Calculated properties

Crystal & Symmetry & Theory & Result \\
\hline
cubic SnHfO₃ & - & MACE-MPA-0 (machine-learned potential) & shear modulus (Hill average) 71.31 GPa; Young's modulus (Hill average) 187.0 GPa; highest zone-centre vibration of the computed cell 552.4 cm⁻¹; energy relative to the R3m structure 111.4 meV/atom; Poisson's ratio (Hill average) 0.311; longitudinal speed of sound in a polycrystal 5.682 km/s \\
TiSi3Ge4 & Pm & PET-OMat-S (machine-learned potential) & shear modulus (Hill average) 27.51 GPa; Young's modulus (Hill average) 71.88 GPa; Poisson's ratio (Hill average) 0.306; longitudinal speed of sound in a polycrystal 4.718 km/s; transverse speed of sound in a polycrystal 2.493 km/s; elastic Debye temperature 306.6 K \\
Hg4SSe2Te & P3m1 & Stillinger-Weber (force field) & shear modulus (Hill average) 17.26 GPa; Young's modulus (Hill average) 46.53 GPa; elastic constant C11 72.63 GPa; elastic constant C12 40.03 GPa; elastic constant C13 37.76 GPa; elastic constant C33 82.33 GPa \\
VNi5 & C2/m & PET-OMat-S (machine-learned potential) & shear modulus (Hill average) 91.62 GPa; Young's modulus (Hill average) 238.6 GPa; Poisson's ratio (Hill average) 0.302; longitudinal speed of sound in a polycrystal 6.110 km/s; transverse speed of sound in a polycrystal 3.255 km/s; elastic Debye temperature 486.5 K \\
ordered Ba₂Zn₂Si₀.₅Ge₀.₅Pb & Imm2, #44 & SevenNet-l3i5 (machine-learned potential) & shear modulus (Hill average) 14.75 GPa; Young's modulus (Hill average) 38.50 GPa; highest zone-centre vibration of the computed cell 171.8 cm⁻¹; energy of mixing from Ba2Zn2SiPb and Ba2Zn2GePb in the P-6m2 structure -1.748 meV/atom; Poisson's ratio (Hill average) 0.305; longitudinal speed of sound in a polycrystal 2.987 km/s \\
CuPd2 & I4/mmm & PET-OMAD-S (machine-learned potential) & shear modulus (Hill average) 50.81 GPa; Young's modulus (Hill average) 139.2 GPa; elastic constant C11 260.3 GPa; elastic constant C12 111.7 GPa; elastic constant C13 167.8 GPa; elastic constant C33 195.9 GPa \\
RbSrRhF₆ & P312, #149 & PET-MAD-S 1.6 (machine-learned potential) & shear modulus (Hill average) 16.00 GPa; Young's modulus (Hill average) 43.54 GPa; elastic constant C11 82.25 GPa; elastic constant C12 57.01 GPa; elastic constant C13 43.32 GPa; elastic constant C33 49.65 GPa \\
Ta₃MoAsP₃ & Amm2, #38 & PET-OMAD-S (machine-learned potential) & shear modulus (Hill average) 108.8 GPa; Young's modulus (Hill average) 275.2 GPa; Poisson's ratio (Hill average) 0.265; longitudinal speed of sound in a polycrystal 5.615 km/s; transverse speed of sound in a polycrystal 3.176 km/s; elastic Debye temperature 421.6 K \\